First-principles data

crystal & space group & case & functional & remark & rigid decohesion energy (sum over both surfaces, no relaxation) [J m-2] & critical stress σ$_c$ for rigid cleavage, estimated at the r²SCAN peak-stress opening [GPa] \\
\hline
niobium arsenide & I4$_1$md & cleavage on the (001) plane, NbAs prototype, cleavage through the 1.97 Å interlayer gap, complementary Nb and As terminations & r2SCAN+rVV10 on r2SCAN geometries & not checked against measurements; r2SCAN probably overstates the clean faces' magnetism & 4.66 & 30.6 \\